Task: estimate the PBEsol (partly with r2SCAN force constants) + T-matrix and Boltzmann transport result for Ni_C in zinc-blende silicon carbide (1 × 10²⁰ neutral defects per cubic centimeter) (remark: the same calculation in r2SCAN missed its lab check; from a small supercell, whose images affect the defect strongly; the force constants are rough).
Answer: average inverse relaxation time for phonon-defect scattering at 2 THz 24 ns⁻¹, average inverse relaxation time for phonon-defect scattering at 3 THz 390 ns⁻¹, average inverse relaxation time for phonon-defect scattering at 4 THz 310 ns⁻¹, average inverse relaxation time for phonon-defect scattering at 6 THz 190 ns⁻¹, average inverse relaxation time for phonon-defect scattering at 8 THz 170 ns⁻¹ and average inverse relaxation time for phonon-defect scattering at 12 THz 170 ns⁻¹